orthorhombic magnesium ferrite (MgFe$_{2}$O$_{4}$) (space group Imma) was studied in PBE+U (remark: without LO-TO splitting), where its highest optical phonon frequency at Γ equals 655 cm⁻¹.